Calculated properties

## D019 Ti3Sn
SCAN results
density of states within about 0.4 eV of the Fermi level: 1.130 states/eV per atom

## Co7 Rh3 (P-6m2)
r2SCAN results
density of states within about 0.4 eV of the Fermi level: 0.794 states/eV per atom
spin polarisation near the Fermi level: -57.08 %
largest spin moment on one atom: 2.087 μB

## Mn1 Pd5 Si1 (P4/mmm), neutral Mn_Si defect, cell size N_atoms = 28
PBEsol results
density of states within about 0.4 eV of the Fermi level: 0.568 states/eV per atom
spin polarisation near the Fermi level: 20.14 %
net spin moment of the cell: 20.04 μB
largest spin moment on one atom: 3.848 μB

## Ga3 V5 (I-4m2), neutral Va_Ga defect (next to 2 Ga and 10 V), cell size N_atoms = 32
HSEsol results
density of states within about 0.4 eV of the Fermi level: 0.486 states/eV per atom

## Ge1 Nb1 Pd1 (P-62m)
optB88-vdW results
density of states within about 0.4 eV of the Fermi level: 0.736 states/eV per atom

## Al3 Co3 Cu1 Ta2 (Amm2)
mBEEF results
density of states within about 0.4 eV of the Fermi level: 0.577 states/eV per atom

## Au4 W1 (I4/m)
r2SCAN results
density of states within about 0.4 eV of the Fermi level: 0.802 states/eV per atom

## O8 Rb1 (C2/m), neutral Va_O defect (3-fold site), cell size N_atoms = 36
HSE06 results
remark: doubtful: the average over energy may be far from the value at the Fermi level itself, and can even change the other way
density of states within about 0.4 eV of the Fermi level: 0.202 states/eV per atom

## Al6 Co1 Ir1 Ni4 (I4mm), neutral Ni_Al defect (next to 6 Al, 2 Co, 2 Ir and 4 Ni), cell size N_atoms = 24
r²SCAN+rVV10 results
density of states within about 0.4 eV of the Fermi level: 0.571 states/eV per atom

## Co1 Pd1 Si4 (R-3m), neutral Si_Co defect, cell size N_atoms = 24
r2SCAN results
density of states within about 0.4 eV of the Fermi level: 0.269 states/eV per atom

## Ca3 In1 Pt8 (Cm), Na_Ca defect (next to 4 Ca and 12 Pt), 1-in-9 replacement
HSEsol results
density of states within about 0.4 eV of the Fermi level: 0.337 states/eV per atom

## Mn1 S6 Sc3 (R3), Zr_Sc defect (site 1 of 3), 1-in-9 replacement
PBEsol results
density of states within about 0.4 eV of the Fermi level: 0.247 states/eV per atom
spin polarisation near the Fermi level: 79.29 %
net spin moment of the cell: 13 μB
largest spin moment on one atom: 3.878 μB

## C1 Mn2 Sc1 Si2 Y1 (Cm)
HSEsol results
density of states within about 0.4 eV of the Fermi level: 0.436 states/eV per atom
spin polarisation near the Fermi level: 10.76 %
largest spin moment on one atom: 2.628 μB

## Ga1 Ge1 Mn1 (P4/nmm), Cr_Mn defect, 1-in-8 replacement
SCAN+rVV10 results
density of states within about 0.4 eV of the Fermi level: 0.345 states/eV per atom
spin polarisation near the Fermi level: 13.63 %
net spin moment of the cell: 17.03 μB
largest spin moment on one atom: 2.435 μB

## Al3 Pt2 Y1 (P-3m1), Sn_Al defect, 1-in-27 replacement
optB88-vdW results
density of states within about 0.4 eV of the Fermi level: 0.380 states/eV per atom

## Ge2 Hf1 Ti2 (P4/mbm), neutral C_i defect, cell size N_atoms = 30
HSE06 results
density of states within about 0.4 eV of the Fermi level: 0.448 states/eV per atom